First-principles data

ZnBaSb₂ [P4/nmm, No. 129] by r2SCAN => E_f -0.74 eV atom⁻¹
Ga4P3N [Pm-3m] by LAK => E_f 0.27 eV atom⁻¹
TiGe2SiO8 [Cmmm] by r2SCAN => E_f -2.46 eV atom⁻¹
Li₄PbP₂ [Cmmm, No. 65] by vdW-DF3-opt1 (remark: doubtful: it includes the strain energy of another functional's geometry) => E_f -0.29 eV atom⁻¹